Relaxed structures from a DFT study of Se on Ge's site at the 90° Shockley partial in Ge (Fd-3m)

They can include metastable forms and reference structures, such as a clean host or a free molecule. Learned potentials proposed many of the starting structures, and made any amorphous part.

The defect in the dipole's cell (Ge575Se), relaxed in r2SCAN:
576
Lattice="19.6782 -19.7375 0.0104 21.9969 19.7375 -0.0297 0 0 16.0607" pbc="T T T"
Ge 20.5 -16.854 0.009
Ge 22.781 -16.014 0.011
Ge 15.721 -13.575 0.006
Ge 22.692 -13.556 0.009
Ge 18.042 -12.741 0.01
Ge 24.97 -12.69 0.009
Ge 11.003 -10.306 0.013
Ge 18.018 -10.273 0.009
Ge 24.947 -10.247 0.008
Ge 20.342 -9.449 0.009
Ge 20.378 -6.987 0.012
Ge 27.272 -6.992 0.007
Ge 15.732 -6.162 0.004
Ge 22.704 -6.158 0.011
Ge 29.578 -6.205 0.033
Ge 8.612 -6.144 0.007
Ge 15.838 -3.691 0.007
Ge 22.816 -3.699 0.015
Ge 3.827 -2.876 0.015
Ge 18.213 -2.881 0.009
Ge 25.146 -2.866 0.012
Ge 18.532 -0.429 0.016
Ge 25.456 -0.417 -0.002
Ge 1.129 0.418 0.019
Ge 20.87 0.417 0.002
Ge 28.155 2.827 0.012
Ge 35.494 2.797 -0.007
Ge 7.669 2.92 -0.005
Ge 21.153 2.87 0.01
Ge 14.355 3.018 0.02
Ge 30.575 3.568 0.037
Ge 23.499 3.703 0.013
Ge 37.8 3.696 -0.019
Ge 16.659 3.761 0.007
Ge 30.636 6.076 0.015
Ge 16.72 6.197 0.005
Ge 23.608 6.165 0.006
Ge 32.984 6.92 -0.013
Ge 19.025 7.005 0.001
Ge 25.949 6.978 0.01
Ge 25.98 9.446 -0.001
Ge 12.156 9.463 -0.016
Ge 19.046 9.453 -0.003
Ge 14.454 10.261 0.008
Ge 21.349 10.282 -0.009
Ge 28.315 10.258 0.004
Ge 14.429 12.697 0.028
Ge 21.314 12.739 -0.017
Ge 28.29 12.738 -0.009
Ge 23.618 13.566 -0.016
Ge 23.521 16.026 -0.022
Ge 29.625 -3.767 0.058
Ge 3.493 -0.412 0.075
Ge 7.947 0.451 0.071
Ge 31.922 -2.999 0.151
Ge 13.925 0.64 0.279
Ge 32.417 -0.663 0.764
Ge 11.604 0.648 1.309
Ge 34.765 -0.627 1.728
Ge 11.04 3.001 1.844
Ge 12.198 -6.084 1.943
Ge 12.235 -3.578 1.876
Ge 39.346 0.417 1.941
Ge 8.713 7.068 1.94
Ge 17.032 -16.856 2.004
Ge 19.329 -16.016 2.014
Ge 19.228 -13.558 2.014
Ge 26.121 -13.525 2
Ge 14.496 -12.8 2.014
Ge 21.531 -12.731 2.014
Ge 14.498 -10.302 2.009
Ge 21.5 -10.273 2.014
Ge 28.376 -10.249 1.987
Ge 16.838 -9.465 2.019
Ge 30.691 -9.501 2.007
Ge 9.836 -9.439 2.022
Ge 23.804 -9.437 2.016
Ge 30.689 -7.085 2.018
Ge 16.876 -6.985 2.024
Ge 23.834 -6.985 2.019
Ge 9.844 -6.928 2.01
Ge 19.222 -6.17 2.022
Ge 26.143 -6.166 2.013
Ge 5.033 -3.687 2.029
Ge 19.332 -3.703 2.029
Ge 26.235 -3.713 2.023
Ge 35.228 -3.015 1.993
Ge 21.682 -2.873 2.022
Ge 7.355 -2.826 2.042
Ge 14.681 -2.818 1.992
Ge 21.948 -0.415 2.025
Ge 28.737 -0.435 2.027
Ge 17.496 0.419 2.045
Ge 24.304 0.42 1.998
Ge 4.259 2.888 2.012
Ge 17.719 2.876 2.019
Ge 24.639 2.871 2.023
Ge 34.155 3.522 1.991
Ge 20.039 3.704 2.019
Ge 27.024 3.673 2.031
Ge 6.504 3.77 1.98
Ge 13.27 3.897 2.001
Ge 34.15 6.045 1.99
Ge 27.115 6.146 2.02
Ge 20.144 6.162 2.01
Ge 13.296 6.303 2.011
Ge 29.481 6.924 2.037
Ge 15.607 7.032 2.01
Ge 22.463 6.996 2.011
Ge 29.504 9.428 2.012
Ge 15.611 9.46 2.011
Ge 22.498 9.458 2.003
Ge 17.904 10.277 2.003
Ge 24.819 10.283 2.003
Ge 17.866 12.72 1.993
Ge 24.794 12.75 1.996
Ge 20.151 13.556 1.989
Ge 27.115 13.581 1.998
Ge 20.05 16.007 1.974
Ge 22.327 16.849 1.979
Ge 22.001 19.31 1.975
Ge 32.978 -6.298 2.088
Ge 32.976 -3.88 2.137
Ge 28.542 -2.904 2.056
Ge 15.18 -0.386 2.089
Ge 4.665 0.437 2.084
Ge 31.688 2.75 2.105
Ge 7.08 -0.354 2.196
Ge 31.027 0.355 2.445
Ge 11.744 -0.357 3.614
Ge 35.804 0.358 3.784
Ge 11.133 -2.766 3.913
Ge 38.199 -0.437 3.91
Ge 9.883 3.853 3.865
Ge 9.869 6.276 3.924
Ge 20.504 -16.85 4.022
Ge 22.783 -16.009 4.028
Ge 15.725 -13.582 4.014
Ge 22.685 -13.558 4.022
Ge 18.045 -12.749 4.02
Ge 24.973 -12.727 4.018
Ge 11.005 -10.303 4.025
Ge 18.021 -10.282 4.021
Ge 24.936 -10.284 4.019
Ge 20.342 -9.459 4.022
Ge 27.229 -9.467 4.002
Ge 13.334 -9.429 4.007
Ge 20.377 -6.997 4.025
Ge 27.233 -7.04 4.016
Ge 13.352 -6.924 3.986
Ge 29.542 -6.308 4.016
Ge 22.697 -6.165 4.025
Ge 8.683 -6.055 4.029
Ge 15.715 -6.131 4.03
Ge 29.566 -3.903 4.031
Ge 36.345 -3.776 4.022
Ge 22.801 -3.708 4.027
Ge 15.791 -3.649 4.04
Ge 8.67 -3.533 4.023
Ge 3.798 -2.885 4.024
Ge 18.186 -2.865 4.039
Ge 25.121 -2.881 4.026
Ge 3.464 -0.422 4.027
Ge 25.338 -0.423 4.031
Ge 1.133 0.424 3.993
Ge 27.651 0.383 4.024
Ge 35.489 2.823 3.963
Ge 14.292 2.908 3.986
Ge 21.155 2.874 4.03
Ge 7.616 3.017 4.015
Ge 16.607 3.705 4.021
Ge 23.499 3.709 4.026
Ge 37.808 3.687 3.977
Ge 16.699 6.157 4.016
Ge 23.614 6.175 4.019
Ge 32.994 6.925 4.007
Ge 19.008 6.98 4.016
Ge 25.956 6.996 4.019
Ge 12.158 7.066 4.018
Ge 19.037 9.431 4.007
Ge 12.155 9.483 4.023
Ge 25.996 9.472 4.011
Ge 14.471 10.228 4.031
Ge 21.339 10.27 4.01
Ge 28.338 10.298 4.012
Ge 21.305 12.728 3.999
Ge 28.336 12.795 4.003
Ge 16.725 13.518 4.011
Ge 23.607 13.556 4
Ge 23.502 16.013 3.989
Ge 18.909 16.846 3.983
Ge 31.799 -3.014 4.142
Ge 18.492 -0.411 4.103
Ge 14.04 0.445 4.072
Ge 20.856 0.42 4.062
Ge 28.152 2.818 4.06
Ge 30.597 3.583 4.137
Ge 30.638 6.086 4.076
Ge 14.462 12.645 4.053
Ge 8.045 0.628 4.3
Ge 31.215 -0.669 4.698
Ge 10.355 0.639 5.345
Ge 28.926 -0.644 5.817
Ge 34.95 -0.45 5.889
Ge 39.355 0.413 5.927
Ge 10.917 2.981 5.874
Ge 17.016 -16.862 6.021
Ge 19.317 -16.027 6.03
Ge 19.22 -13.566 6.032
Ge 26.117 -13.51 6.041
Ge 14.554 -12.739 6.023
Ge 21.525 -12.741 6.033
Ge 14.528 -10.261 6.013
Ge 21.491 -10.284 6.033
Ge 28.383 -10.26 6.004
Ge 23.794 -9.457 6.027
Ge 30.684 -9.466 6.037
Ge 9.837 -9.443 6.035
Ge 16.861 -9.446 6.027
Ge 16.893 -6.976 6.026
Ge 23.816 -7.009 6.033
Ge 30.683 -7.046 6.041
Ge 9.844 -6.937 6.034
Ge 19.235 -6.166 6.032
Ge 26.122 -6.205 6.025
Ge 12.194 -6.091 6.012
Ge 26.181 -3.769 6.034
Ge 5.012 -3.707 6.024
Ge 19.345 -3.705 6.034
Ge 12.224 -3.588 5.989
Ge 28.483 -3.025 6.015
Ge 21.69 -2.872 6.037
Ge 35.178 -2.924 5.998
Ge 7.315 -2.821 6.019
Ge 24.304 0.43 6.05
Ge 4.261 2.901 6.026
Ge 17.703 2.872 6.038
Ge 24.627 2.881 6.04
Ge 13.228 3.74 6.004
Ge 20.033 3.697 6.037
Ge 26.998 3.695 6.039
Ge 34.318 3.669 6.01
Ge 6.513 3.793 6.043
Ge 34.232 6.144 6.006
Ge 13.264 6.186 6.012
Ge 20.14 6.159 6.029
Ge 27.104 6.164 6.032
Ge 8.728 7.045 5.959
Ge 15.576 6.972 6.025
Ge 22.462 6.987 6.028
Ge 29.46 6.967 6.049
Ge 15.602 9.407 6.03
Ge 22.495 9.45 6.02
Ge 29.495 9.455 6.028
Ge 17.897 10.243 6.016
Ge 24.816 10.273 6.02
Ge 17.875 12.686 6.004
Ge 24.785 12.739 6.01
Ge 20.152 13.555 6.005
Ge 27.104 13.564 6.008
Ge 20.066 16.013 5.994
Ge 22.344 16.854 5.999
Ge 22.039 19.32 5.973
Ge 32.988 -6.289 6.056
Ge 32.968 -3.872 6.08
Ge 14.639 -2.815 6.076
Ge 6.795 -0.383 6.127
Ge 21.978 -0.419 6.058
Ge 4.488 0.432 6.063
Ge 17.329 0.427 6.118
Ge 31.995 2.806 6.107
Ge 14.9 -0.347 6.215
Ge 32.677 0.399 6.272
Ge 10.223 -0.389 7.624
Ge 10.851 -2.802 7.919
Ge 27.921 0.354 7.903
Ge 36.044 0.376 7.898
Ge 9.884 3.842 7.915
Ge 20.497 -16.854 8.043
Ge 22.779 -16.016 8.043
Ge 15.734 -13.564 8.038
Ge 22.69 -13.558 8.041
Ge 18.052 -12.735 8.043
Ge 24.97 -12.692 8.04
Ge 11.009 -10.297 8.044
Ge 18.022 -10.268 8.041
Ge 24.946 -10.249 8.038
Ge 13.346 -9.454 8.024
Ge 20.345 -9.448 8.042
Ge 27.248 -9.433 8.013
Ge 13.381 -6.965 8.003
Ge 20.378 -6.985 8.045
Ge 27.271 -6.993 8.03
Ge 15.737 -6.158 8.038
Ge 22.703 -6.16 8.043
Ge 29.58 -6.201 8.046
Ge 8.611 -6.144 8.039
Ge 29.622 -3.76 8.044
Ge 36.336 -3.794 7.982
Ge 8.527 -3.666 8.028
Ge 15.842 -3.688 8.042
Ge 22.808 -3.699 8.048
Ge 3.827 -2.874 8.049
Ge 18.219 -2.878 8.048
Ge 25.138 -2.874 8.039
Ge 25.51 -0.428 7.989
Ge 38.347 -0.435 7.97
Ge 28.202 2.821 8.002
Ge 35.529 2.815 8.013
Ge 7.666 2.919 8.027
Ge 21.155 2.87 8.048
Ge 30.621 3.584 8.047
Ge 37.828 3.707 8.017
Ge 16.657 3.762 8.043
Ge 30.65 6.09 8.034
Ge 16.719 6.197 8.04
Ge 23.608 6.164 8.041
Ge 9.86 6.264 7.97
Ge 33 6.934 8.013
Ge 12.159 7.04 8.014
Ge 19.023 7.006 8.035
Ge 25.949 6.976 8.044
Ge 25.979 9.447 8.033
Ge 12.155 9.463 8.022
Ge 19.046 9.454 8.031
Ge 14.467 10.225 8.033
Ge 21.348 10.285 8.026
Ge 28.312 10.264 8.037
Ge 14.455 12.647 8.04
Ge 21.313 12.742 8.018
Ge 28.287 12.742 8.023
Ge 16.728 13.506 8
Ge 23.617 13.569 8.018
Ge 23.52 16.029 8.014
Ge 18.906 16.836 7.996
Ge 31.939 -3.02 8.107
Ge 3.486 -0.411 8.111
Ge 18.544 -0.426 8.065
Ge 1.117 0.417 8.06
Ge 20.888 0.415 8.064
Ge 7.942 0.45 8.102
Ge 14.354 3.017 8.053
Ge 23.5 3.701 8.052
Ge 13.922 0.64 8.313
Ge 32.547 -0.668 8.465
Ge 11.601 0.648 9.34
Ge 34.777 -0.621 9.725
Ge 12.235 -3.578 9.908
Ge 11.038 3.001 9.875
Ge 17.035 -16.857 10.049
Ge 19.229 -13.557 10.049
Ge 26.12 -13.522 10.033
Ge 14.503 -12.798 10.045
Ge 21.533 -12.729 10.048
Ge 14.502 -10.3 10.04
Ge 21.504 -10.271 10.046
Ge 28.374 -10.244 10.019
Ge 30.684 -9.484 10.041
Ge 23.808 -9.434 10.048
Ge 30.681 -7.061 10.049
Ge 23.841 -6.982 10.05
Ge 9.844 -6.928 10.042
Ge 26.152 -6.162 10.04
Ge 12.199 -6.084 9.975
Ge 26.239 -3.709 10.048
Ge 35.242 -3.008 10.005
Ge 14.681 -2.817 10.024
Ge 28.777 -0.461 10.043
Ge 31.081 0.338 10.043
Ge 39.343 0.415 10.019
Ge 4.259 2.89 10.045
Ge 24.667 2.862 10.046
Ge 34.188 3.522 10.017
Ge 27.055 3.644 10.042
Ge 6.503 3.772 10.012
Ge 13.267 3.897 10.032
Ge 34.159 6.047 10.016
Ge 27.128 6.128 10.039
Ge 20.144 6.163 10.043
Ge 13.295 6.303 10.044
Ge 15.606 7.032 10.047
Ge 22.463 6.996 10.044
Ge 8.712 7.071 9.973
Ge 29.506 9.428 10.04
Ge 22.497 9.458 10.036
Ge 17.902 10.281 10.036
Ge 24.818 10.283 10.036
Ge 17.863 12.725 10.029
Ge 24.793 12.75 10.029
Ge 20.15 13.559 10.025
Ge 27.114 13.582 10.032
Ge 20.047 16.01 10.013
Ge 22.326 16.851 10.018
Ge 22 19.312 10.031
Ge 19.33 -16.015 10.053
Ge 16.842 -9.463 10.052
Ge 9.838 -9.44 10.054
Ge 16.882 -6.982 10.058
Ge 32.994 -6.349 10.077
Ge 19.23 -6.167 10.057
Ge 33.02 -3.946 10.066
Ge 5.031 -3.686 10.063
Ge 19.345 -3.699 10.067
Ge 21.702 -2.87 10.064
Ge 28.553 -2.914 10.052
Ge 7.353 -2.825 10.074
Ge 15.178 -0.386 10.123
Ge 22.026 -0.419 10.069
Ge 4.662 0.437 10.118
Ge 17.493 0.422 10.082
Ge 24.43 0.403 10.051
Ge 31.726 2.759 10.111
Ge 17.718 2.878 10.054
Ge 20.039 3.706 10.053
Ge 29.488 6.924 10.058
Ge 15.611 9.459 10.052
Ge 7.078 -0.354 10.228
Ge 11.74 -0.358 11.643
Ge 11.131 -2.766 11.943
Ge 35.686 0.31 11.894
Ge 9.883 3.856 11.895
Ge 15.716 -13.595 12.05
Ge 13.333 -9.433 12.038
Ge 27.243 -9.438 12.035
Ge 13.352 -6.927 12.017
Se 32.151 -0.698 11.974
Ge 38.134 -0.434 11.973
Ge 1.136 0.427 12.039
Ge 35.468 2.789 12.009
Ge 14.291 2.908 12.016
Ge 7.617 3.018 12.046
Ge 23.516 3.701 12.049
Ge 37.789 3.673 12.016
Ge 23.62 6.168 12.044
Ge 9.869 6.279 11.955
Ge 32.997 6.916 12.036
Ge 19.006 6.983 12.047
Ge 25.964 6.983 12.041
Ge 12.157 7.073 12.048
Ge 19.035 9.435 12.04
Ge 26 9.462 12.036
Ge 21.337 10.272 12.042
Ge 28.34 10.293 12.041
Ge 21.303 12.729 12.033
Ge 28.337 12.791 12.033
Ge 16.716 13.53 12.043
Ge 23.605 13.556 12.033
Ge 23.499 16.013 12.025
Ge 18.896 16.857 12.018
Ge 20.508 -16.847 12.059
Ge 22.788 -16.003 12.062
Ge 22.692 -13.55 12.055
Ge 18.039 -12.753 12.054
Ge 24.98 -12.714 12.051
Ge 11.007 -10.309 12.056
Ge 18.021 -10.285 12.054
Ge 24.949 -10.265 12.051
Ge 20.346 -9.456 12.054
Ge 20.39 -6.992 12.058
Ge 27.258 -7.001 12.05
Ge 22.715 -6.154 12.06
Ge 29.565 -6.231 12.055
Ge 8.682 -6.057 12.06
Ge 15.715 -6.132 12.061
Ge 29.567 -3.796 12.077
Ge 36.329 -3.764 12.056
Ge 15.793 -3.65 12.071
Ge 22.839 -3.696 12.067
Ge 8.669 -3.534 12.053
Ge 31.877 -3.126 12.057
Ge 3.796 -2.885 12.058
Ge 18.19 -2.864 12.07
Ge 25.175 -2.863 12.073
Ge 3.466 -0.421 12.065
Ge 18.506 -0.411 12.127
Ge 25.525 -0.419 12.101
Ge 14.034 0.445 12.1
Ge 20.881 0.417 12.082
Ge 28.179 2.823 12.087
Ge 21.167 2.872 12.055
Ge 30.59 3.577 12.143
Ge 16.604 3.709 12.055
Ge 30.648 6.081 12.09
Ge 16.697 6.162 12.052
Ge 12.151 9.492 12.053
Ge 14.465 10.244 12.067
Ge 14.449 12.666 12.09
Ge 27.927 0.364 12.177
Ge 8.047 0.63 12.33
Ge 10.357 0.64 13.375
Ge 10.918 2.982 13.903
Ge 14.512 -10.286 14.043
Ge 28.384 -10.253 14.035
Ge 12.192 -6.093 14.041
Ge 12.222 -3.589 14.018
Ge 35.182 -2.89 14.042
Ge 7.316 -2.822 14.048
Ge 34.623 -0.463 13.987
Ge 39.33 0.406 13.966
Ge 34.249 3.586 14.046
Ge 13.229 3.742 14.032
Ge 34.191 6.086 14.042
Ge 13.264 6.188 14.039
Ge 8.729 7.051 13.989
Ge 22.497 9.447 14.046
Ge 17.893 10.248 14.046
Ge 24.819 10.268 14.045
Ge 17.866 12.691 14.035
Ge 24.788 12.734 14.037
Ge 20.145 13.557 14.037
Ge 27.106 13.562 14.038
Ge 20.051 16.015 14.027
Ge 22.333 16.854 14.032
Ge 22.024 19.32 14.01
Ge 17.008 -16.867 14.056
Ge 19.312 -16.026 14.063
Ge 19.222 -13.564 14.064
Ge 26.12 -13.506 14.071
Ge 14.522 -12.774 14.055
Ge 21.528 -12.732 14.064
Ge 21.503 -10.271 14.064
Ge 16.849 -9.46 14.057
Ge 30.681 -9.453 14.065
Ge 9.836 -9.449 14.065
Ge 23.81 -9.432 14.059
Ge 16.889 -6.986 14.056
Ge 23.851 -6.976 14.066
Ge 30.673 -7.03 14.077
Ge 9.843 -6.941 14.063
Ge 19.234 -6.171 14.06
Ge 32.963 -6.245 14.09
Ge 26.166 -6.145 14.064
Ge 32.969 -3.81 14.14
Ge 5.014 -3.709 14.054
Ge 19.35 -3.708 14.062
Ge 26.284 -3.691 14.081
Ge 21.701 -2.872 14.065
Ge 28.607 -2.854 14.106
Ge 14.635 -2.816 14.103
Ge 22.004 -0.42 14.072
Ge 4.498 0.435 14.093
Ge 17.325 0.426 14.135
Ge 24.344 0.422 14.063
Ge 31.878 2.744 14.131
Ge 4.266 2.902 14.057
Ge 17.705 2.871 14.064
Ge 24.638 2.877 14.066
Ge 20.037 3.697 14.058
Ge 27.008 3.691 14.072
Ge 6.516 3.796 14.074
Ge 20.142 6.159 14.054
Ge 27.106 6.158 14.06
Ge 15.572 6.986 14.059
Ge 22.466 6.985 14.053
Ge 29.465 6.951 14.075
Ge 15.593 9.426 14.069
Ge 29.497 9.443 14.055
Ge 29.26 -0.456 14.16
Ge 6.801 -0.383 14.157
Ge 14.897 -0.348 14.239
Ge 32.05 0.255 14.498
Ge 10.227 -0.389 15.654
Ge 10.851 -2.802 15.948
Ge 35.934 0.356 15.898
Ge 9.886 3.843 15.944
Ge 27.248 -9.431 16.044
Ge 13.377 -6.971 16.031
Ge 36.318 -3.797 16.022
Ge 38.27 -0.439 15.981
Ge 27.834 0.375 15.999
Ge 9.862 6.266 15.998
Ge 12.161 7.04 16.04
Ge 16.718 13.508 16.033
Ge 18.886 16.837 16.029
Ge 13.339 -9.462 16.053
Ge 8.528 -3.667 16.057
